- Fe2O5V (space group C2/m, no. 12): r²SCAN+rVV10 density 3.92 g/cm³, energy above competing phases 82 meV/atom, cohesive energy 5.64 eV/atom, states at Fermi level 0.61 per eV per atom
- LiMgF3 (space group R3c): r2SCAN meta-GGA density 2.97 g/cm³, energy above competing phases 13 meV/atom, cohesive energy 4.74 eV/atom
- NaNi3O6 (space group C2/m): r2SCAN meta-GGA density 4.23 g/cm³, cohesive energy 4.29 eV/atom
- Nb5Se8Sn (space group C2/m, no. 12): r2SCAN meta-GGA density 6.87 g/cm³, energy above competing phases 105 meV/atom, cohesive energy 4.83 eV/atom, states at Fermi level 0.37 per eV per atom
- CsBa2ZrS4F (space group I4/mcm): r2SCAN meta-GGA density 4.02 g/cm³, cohesive energy 4.87 eV/atom
- B2MgNi2 (space group Cmmm, no. 65): r2SCAN meta-GGA density 5.48 g/cm³, energy above competing phases 151 meV/atom, cohesive energy 4.88 eV/atom, states at Fermi level 0.25 per eV per atom
- Al3V13 (space group Pm-3m, no. 221): r2SCAN meta-GGA density 5.45 g/cm³, energy above competing phases 15 meV/atom, cohesive energy 4.66 eV/atom, states at Fermi level 0.43 per eV per atom
- CoO6PtRh2 (space group Cmmm, no. 65): r²SCAN+U density 8.41 g/cm³, states at Fermi level 0.401 per eV per atom
- F6LuNa3 (space group P-31c, no. 163): r2SCAN meta-GGA density 4.29 g/cm³, cohesive energy 4.78 eV/atom
- tetragonal CuFe2O4 (space group I41/amd): r²SCAN+U density 5.36 g/cm³, energy above competing phases 99 meV/atom, states at Fermi level 0.05 per eV per atom; vs expt.: CuFe2O4 (spinel): density = 5.35 g/cm³ (X-ray density)
- Nb4Si3W (space group I4/mcm, no. 140): r2SCAN meta-GGA density 8.50 g/cm³, energy above competing phases -9 meV/atom, cohesive energy 6.60 eV/atom, states at Fermi level 0.64 per eV per atom
- Co4CuZr (space group F-43m, no. 216): r2SCAN meta-GGA density 8.49 g/cm³, energy above competing phases 55 meV/atom, cohesive energy 4.85 eV/atom, states at Fermi level 1.02 per eV per atom